ScZrRh2 (Fm-3m)
functional: r²SCAN
formation energy from the elements: -1.0 eV atom⁻¹

Ga2Al3N4P (R3m)
functional: r²SCAN
unit-cell parameter a: 3.252 Å
c-axis length: 40.68 Å

NiPtCa2N (#123), Sn on the Pt site (Sn_Pt), sublattice concentration 1/6
functional: PBEsol+DMFT
largest screened d-shell local moment in the paramagnetic phase: 0.164 μB
maximum instantaneous local moment of a d shell: 0.997 μB

LaBa4O5(100) (#79), thickness t = 4.3 Å
functional: WC
electron work function: 0.6 eV

V7Ti (#166)
functional: LDA
density of states within about 0.4 eV of the Fermi energy: 1.672 states/eV per atom

PdCuZnAl (F-43m), (110) surface, 4.2 Å film
functional: r²SCAN+SOC
theoretical E_gap: 0.0 eV

Co5V (#65)
functional: vdW-DF-cx
remark: doubtful
density of states within about 0.2 eV of the Fermi energy: 1.359 states/eV per atom
spin polarization ratio near the Fermi energy: -22.62 %
highest spin moment of any atom: 0.989 μB

YNi2Al3 (P6/mmm)
functional: r²SCAN
density of states within about 0.4 eV of the Fermi energy: 0.432 states/eV per atom

LaCa(110) (#129), thickness t = 7.9 Å
functional: r²SCAN
mean nearest-neighbour distance: 3.641 Å
film thickness (nucleus to nucleus): 5.529 Å
shortest interatomic distance d_min: 3.444 Å

ScYSe2 (#164)
functional: PBEsol
density of states within about 0.4 eV of the Fermi energy: 0.634 states/eV per atom

Zn3Cd2MgS6 (#8)
functional: TASK
theoretical largest spacing between adjacent energy levels near the Fermi level: 3.500 eV
theoretical HOMO-LUMO gap: 3.500 eV

Au2Zr(100) (#139), thickness t = 7.1 Å
functional: HSE06
theoretical E_gap: 0.0 eV

BaAgSF (P4/nmm), (100) surface, 16.8 Å film
functional: AM05
electron affinity χ: 2.3 eV

Y2GeCl2 (R-3m), sheet, 2 layers
functional: r²SCAN
electron affinity χ: 4.0 eV

Bi3Se3O (#176)
functional: r²SCAN
unit-cell parameter a: 8.693 Å
c-axis length: 6.109 Å

Bi2ZnSc6 (#189)
functional: r²SCAN
formation energy from the elements: -0.5 eV atom⁻¹

Ir2CoAl4 (R-3m), neutral Ir-on-Al antisite (13-fold site), 28-atom cell, from the pure elements
functional: PET-OMat-S (machine-learned potential)
defect formation energy: 2.1 eV

AlBNP(11-20) (#156), thickness t = 4.7 Å
functional: HSE06
theoretical E_gap: 2.3 eV

ZrSSe (Pm), Nb substituting for Zr (next to 4 S and 2 Se), 1 in 8
functional: rev-vdW-DF2
remark: doubtful
M_tot per cell: 0.998 μB
highest spin moment of any atom: 0.548 μB

SnPtMg2(0001) (#194), thickness t = 4.2 Å
functional: r²SCAN
remark: doubtful
density of states within about 0.2 eV of the Fermi energy: 0.356 states/eV per atom

Y5Ge3 (#193)
functional: LDA
density of states within about 0.4 eV of the Fermi energy: 0.670 states/eV per atom

Pd6Ca2As3 (#157)
functional: r²SCAN+SOC
density of states within about 0.4 eV of the Fermi energy: 0.319 states/eV per atom

CuGePSe(11-20) (#160), thickness t = 5.8 Å
functional: PBEsol
density of states within about 0.2 eV of the Fermi energy: 0.480 states/eV per atom

GaPSe4 (P-42c), Cl substituting for Se, 1 in 32
functional: HSE06+D3
unit-cell parameter a: 6.098 Å
c-axis length: 9.323 Å
doped-site bond distance d_avg, averaged over the 2 nearest neighbours: 2.706 Å
volumetric strain based on volume per atom: 1.101 %